First-principles data

## Pd₃Te₂ (No. 63), structure optimized with r2SCAN, axes chosen so that b > c > a
LAK results
mean Fermi velocity: 6.24 ×10⁵ m/s

## Y3Os8B6 (Fmmm), r2SCAN structure, axes a < b < c
r2SCAN results
mean Fermi velocity: 2.98 ×10⁵ m/s

## YTe3 (Cmcm), r2SCAN structure, axes a < c < b
LAK results
remark: without dispersion, so weakly bound layers or chains may lie too far apart
mean Fermi velocity: 15.7 ×10⁵ m/s

## Ta5As4 (I4/m), r2SCAN structure
HSE06 results
mean Fermi velocity: 4.96 ×10⁵ m/s